## hydroxylated Al2O3(0001) of the α phase, with 15.3 bridging OH groups per nm², reaction O-H* + O-Al(OiPr)2* → (O)2Al(OiPr)* + iPrOH (later ligand exchange; following O-H* + Al(OiPr)3 → O-Al(OiPr)2* + iPrOH; the grafted Al is bonded to one O and two OH of the surface), 1.37 nm² cell
r2SCAN+rVV10 results
saddle-point distance R(H···O) of the bond formed in the reaction: 1.15 Å
TS bond length of the scissile O-H bond: 1.29 Å
TS bond length of the scissile Al-O bond: 1.96 Å
lower bound for the imaginary frequency ν‡ at the saddle point: 615 cm^-1

## substrate-free Hf0.5Zr0.5O2 film 6 cation layers thick, cut parallel to the (001) plane of the monoclinic P21/c crystal, Hf and Zr in alternate planes, 2×1 cell, bare, doped with 2 Nd for Hf and 1 O vacancy per 53 Å² cell, dopants in the middle layers
r2SCAN+rVV10 results
remark: not checked against measurements; the k-mesh can miss a band edge; 4f levels left out
ionisation potential at the surface with the higher vacuum level before doping: 7.56 eV
ionisation potential at the surface with the lower vacuum level before doping: 7.35 eV
χ at the face whose vacuum level was higher before doping: 3.96 eV
EA on the side with the lower vacuum level before dopant incorporation: 3.75 eV
theoretical band gap Eg (counting any surface states): 3.6 eV

## N dangling bond (backed by three Si) near the interface of Si3N4 on Si(111), 5.2 Å into the amorphous Si3N4 from interface 1, total charge 0, reaction: N-H + H′2 → N-H′ + HH′
DFT (r2SCAN) results
remark: one path at one site in one model; not checked against measurements
forward activation energy: 1.52 eV
ETS − EFS: 1.52 eV
ΔE_rxn: 0.00 eV

## glassy TiSi2O6, reaction Si-O + H2O → Si-OH + H-O of one molecule with one Si-O bond, mean over 3 typical bonds
r2SCAN on r2SCAN+rVV10 geometries results
remark: the same calculation in r2SCAN+rVV10 missed its lab check on reaction energies; a learned potential made the glass; the search is unsure in glasses with a metal; at some sites the attacked bond doesn't fully break
reaction energy relative to the gas-phase molecule and the pristine glass (negative = exothermic): 0.28 eV

## a-In-Ga-O (cation ratio In:Ga = 1:1), In atom (bonded to 5 O at 2.06 to 2.20 Å), defect-free, quenched sample 8
LAK on r2SCAN geometries results
remark: such values missed their lab check, which had only other elements; a learned potential made the glass; the sign means little, as η is near 1
¹¹⁵In nuclear quadrupole coupling constant (C_Q): -148 MHz

## O vacancy with added NH near the interface of HfO2/SiO2 on Si(001) (model 2), 0.0 Å into the Si from interface 1, the upper (001) face of Si against SiO2
hybrid DFT (HSE06) results
remark: one site in one model; the passivant doesn't stay bonded at the defect
net spin magnetic moment in charge state -1: 1 μ_B
largest local magnetic moment by Hirshfeld analysis, on Si, charge state -1: 0.46 μ_B

## a-In-Ga-O (cation ratio In:Ga = 1:2), O atom (neighbours Ga at 1.85 Å (which has 4 O), Ga at 1.89 Å (4 O), Ga at 2.05 Å (5 O); 2.8 Å from the defect) at an O vacancy (charge +2; the missing O was bonded to 1 In and 2 Ga; nearest metals In at 2.1 Å, Ga at 2.2 Å, Ga at 2.4 Å, Ga at 3.0 Å and Ga at 3.7 Å), 1 eV broadening, energy scale calibrated to ZnO's measured peak
r2SCAN with a full core hole results
remark: not checked against measurements; a learned potential made the glass; includes a lasting rearrangement of the glass
O K-edge absorption cross section at the 1st of 4 peaks: 1.07 Mb
X-ray absorption cross-section σ at the 2nd of 4 O K-edge peaks: 0.62 Mb
O K-edge XAS peak height (absolute cross section, 3rd of 4 peaks): 0.56 Mb
O K-edge absorption cross section at the 4th of 4 peaks: 0.46 Mb

## RhAl (Pm-3m), Ir migration by the vacancy mechanism, on Rh's site, paired with a vacancy of Rh
RPBE on r2SCAN geometries results
remark: the same calculation in r2SCAN missed its lab check
activation energy of diffusion at a fixed vacancy concentration: 3.77 eV